DFT results

crystal & space group & functional & result \\
\hline
6H-CsCdCl3 & - & r2SCAN + SOC & SOC-induced valence-band spin splitting 0.00 meV; spin-splitting parameter α of the valence band 0.00 eV Å; CB spin splitting 0.00 meV; spin-splitting coefficient αCB 0.00 eV Å \\
Pa3B2C4 & Immm, No. 71 & r2SCAN & Vzz at the B nucleus 1.31 ×10²¹ V/m²; asymmetry parameter η of the B EFG tensor 0.23; abs(CQ) for B 1.29 MHz; highest NQR transition frequency for B 0.648 MHz; Vzz at the C nucleus -1.03 ×10²¹ V/m²; asymmetry parameter η of the C EFG tensor 0.43 \\
Cr3MnIr12 intermetallic & P4/mmm, No. 123 & r2SCAN & μ0M 0.33 T; P(EF) 44 % \\
Y6SbTe3S2 & C2/m, No. 12 & r2SCAN+rVV10 & average Y Bader charge 1.66 e; average Sb Bader charge -1.94 e; average Te Bader charge -1.46 e; average S Bader charge -1.83 e \\
CrAsS & P2_13, No. 198 & r2SCAN & average Cr Bader charge 1.18 e; average As Bader charge -0.30 e; average S Bader charge -0.88 e \\
cesium bismuth copper fluoride (Cs2BiCu3F12) & R-3m, No. 166 & r2SCAN+U & net spin moment 0.0 μB per atom \\
Tb4RhCd intermetallic & F-43m, No. 216 & r2SCAN & reflectivity at 450 nm 58 %; reflectivity at 550 nm 55 %; reflectivity at 633 nm 51 %; reflectivity at 650 nm 51 % \\
C32H24N2O8Rh2 & C2/m & r2SCAN+rVV10 & effective mass of electrons 2.80 m0 \\
strontium antimonide (Sr3Sb2) & I-42d, No. 122 & r2SCAN+rVV10 & calculated band gap 0.3 eV \\
sodium platinum germanide (NaPt5Ge2) & Immm, No. 71 & r2SCAN & reflectivity at 450 nm 57 %; reflectivity at 550 nm 55 %; reflectivity at 633 nm 58 %; reflectivity at 650 nm 58 % \\
Sr2Zn(OH)6 & P21/c & r2SCAN & elastic tensor component C46 -0.1 GPa \\
zinc manganese chloride (ZnMnCl4) & P2/m, No. 10 & r2SCAN+U+rVV10 & volume 22 A^3/atom \\
lanthanum gold sulfide (LaAu5S4) & P-1, No. 2 & r2SCAN & incompressibility 32 GPa \\
V4MoS8 & P63/mmc & r2SCAN & shortest V–S distance 2.32 Å; shortest Mo–S distance 2.43 Å \\
Li4PdP2S8 & P-1 & r2SCAN & enthalpy of formation -0.9 eV/atom \\
copper platinum oxide (CuPtO2) & Pmna, No. 53 & r2SCAN+U & number of 3d electrons per copper atom in filled states 9.3; centre of gravity of the occupied Cu 3d states with respect to the top of the valence band -4.32 eV; number of 5d electrons per platinum atom in filled states 8.3; centre of gravity of the occupied Pt 5d states with respect to the top of the valence band -2.29 eV; number of 2p electrons per oxygen atom in filled states 5.0; centre of gravity of the occupied O 2p states with respect to the top of the valence band -5.08 eV \\
cesium rubidium mercury fluoride (Cs2RbHg3F12) & C2, No. 5 & r2SCAN & electron effective mass me* along the b direction 1.8 m0; me* at 8° from the (100) plane normal 15 m0; me* at 8° from c 33 m0 \\
Na2ZnGe2Se6 & I4/mcm, No. 140 & r2SCAN+rVV10 & enthalpy of formation -0.7 eV/atom \\
ordered SnSe0.8S0.2 & I4/mmm, No. 139 & r2SCAN+rVV10 & real part of the dielectric function at 633 nm 16; imaginary relative permittivity (2nk) at 633 nm 39 \\
La3Ag3Au2 intermetallic & P-62m, No. 189 & r2SCAN & real part of the dielectric function at 633 nm -5.6; imaginary relative permittivity (2nk) at 633 nm 14 \\
zinc nickel oxide (Zn2Ni9O13) & C2/m, No. 12 & r2SCAN+U & number of 3d electrons per zinc atom in filled states 9.9; occupied Zn 3d band center relative to the Fermi level -5.11 eV; number of 3d electrons per nickel atom in filled states 8.2; occupied Ni 3d band center relative to the Fermi level -3.15 eV; number of 2p electrons per oxygen atom in filled states 5.1; occupied O 2p band center relative to the Fermi level -3.52 eV \\
C16H22N10O10 & P-1, No. 2 & r2SCAN+rVV10 & volume 9 A^3/atom \\
chromium aluminum germanide (Cr6AlGe) & Pm-3, No. 200 & r2SCAN & calculated band gap 0.0 eV \\
Ca2Au3Ga intermetallic & Fmmm, No. 69 & r2SCAN & reflectivity at 450 nm 57 %; reflectivity at 550 nm 55 %; reflectivity at 633 nm 59 %; reflectivity at 650 nm 63 % \\